Calculated properties

Q: What does PBE+D3(BJ) give for BiSbSe<sub>2</sub>Te (space group R-3m, rhombohedral)?
A: The m<sub>h</sub>* (harmonic average over directions) is 0.136 m_0.